AlH₂F adsorbed on the (100) facet of NiAl with Al as the terminating layer was studied in detailed balance with unit sticking on optB88-vdW//rev-vdW-DF2 (remark: the same calculation in rev-vdW-DF2 missed its lab check on binding energies), where its log10 k_des (s⁻¹) at 200 °C equals -9.7, its log10 k_des (s⁻¹) at 300 °C equals -5.1 and its log10 k_des (s⁻¹) at 400 °C equals -1.9.
Within detailed balance with unit sticking on RPBE//rev-vdW-DF2, CH₂NH adsorbed on the (101̄1) facet of Ni₂Al₃ with Al as the terminating layer (remark: the same calculation in rev-vdW-DF2 missed its lab check on binding energies) is found to have a log10 k_des (s⁻¹) at 200 °C of -3.1, a log10 k_des (s⁻¹) at 300 °C of 0.5 and a log10 k_des (s⁻¹) at 400 °C of 3.1.